1. Ag1 Al1 Se2 (R-3m), Se_Al⁰ defect, 28-atom supercell, referenced to the pure elements: AM05 E_form 3.5 eV
2. TiMoPd6 (Pmm2), neutral Pd vacancy (site 3 of 4), 32-atom cell, from the pure elements: PBEsol E_form 2.1 eV
3. Ca1 P2 Pd2 (P2/m), B_i⁰ defect, 30-atom supercell, referenced to the pure elements: HSE06 (remark: doubtful: it includes the strain energy of another functional's geometry) E_form 2.2 eV
4. Bi2Se3 (P-1), neutral Se vacancy (4-fold site), 30-atom cell, Bi-rich: HSE06 (remark: doubtful: it includes the strain energy of another functional's geometry) E_form 1.1 eV
5. Hf1 S6 Se2 Sn3 (Pm), V_Sn⁰ defect (next to 6 S), 24-atom supercell, referenced to the pure elements: r2SCAN+rVV10 E_form 3.9 eV
6. Bi1 In2 Ni2 (P3m1), Ni_Bi⁰ defect, 30-atom supercell, referenced to the pure elements: PET-OMat-S (machine-learned potential) E_form -0.1 eV
7. Ag2 Mg5 Zn1 (Pbam), V_Ag⁰ defect, 32-atom supercell, referenced to the pure elements: PBEsol E_form 0.8 eV
8. Si1 Y3 (Pnma), V_Si⁰ defect, 32-atom supercell, Y-rich conditions: r2SCAN+rVV10 (remark: doubtful: it includes the strain energy of another functional's geometry) E_form 0.8 eV
9. B4PAs2Sb (Pmm2), neutral As-on-Sb antisite, 32-atom cell, from the pure elements: MACE-MPA-0 (machine-learned potential) E_form -0.9 eV
10. Bi1 Pd3 (Pmma), V_Pd⁰ defect (site 3 of 4), 32-atom supercell, Bi-rich conditions: PBEsol E_form 0.4 eV
11. Sb2 Sc2 Y1 Zr1 (I4mm), V_Y⁰ defect, 30-atom supercell, referenced to the pure elements: HSE06 (remark: doubtful: it includes the strain energy of another functional's geometry) E_form 3.3 eV
12. Ag5 Al1 Au2 (Pbam), Ag_Al⁰ defect, 32-atom supercell, referenced to the pure elements: r2SCAN+D3(BJ) (remark: doubtful) E_form 0.4 eV
13. Pt2 Se5 Ta2 Te3 (P3m1), Se_Te⁰ defect (site 2 of 3), 36-atom supercell, referenced to the pure elements: SOGGA (remark: doubtful: it includes the strain energy of another functional's geometry) E_form -0.5 eV
14. Br3 Ge1 In1 (P-1), V_In⁰ defect, 30-atom supercell, referenced to the pure elements: AM05 (remark: doubtful: it includes the strain energy of another functional's geometry) E_form 0.7 eV
15. As1 Co1 Nb4 (P4/mcc), Co_Nb⁰ defect, 24-atom supercell, referenced to the pure elements: r²SCAN E_form 1.8 eV
16. Ga1 Pt1 Zr1 (P63/mmc), Zr_Pt⁰ defect, 36-atom supercell, referenced to the pure elements: HSE06 (remark: doubtful: it includes the strain energy of another functional's geometry) E_form 2.5 eV